{"compound": "Zn6O(BO3)3(OH)", "space_group": "R3c", "method": "r2SCAN", "enthalpy of formation [eV/atom]": -1.9}
{"compound": "VFeGaC", "space_group": "P-3m1", "method": "r2SCAN", "principal EFG component Vzz at the V site [×10²¹ V/m²]": 1.15, "(Vxx − Vyy)/Vzz at the V site": 0.04, "absolute value of eQV_zz/h at the vanadium nucleus [MHz]": 1.44, "highest NQR transition frequency for V [MHz]": 0.309, "principal EFG component Vzz at the Fe site [×10²¹ V/m²]": -2.90, "(Vxx − Vyy)/Vzz at the Fe site": 0.63}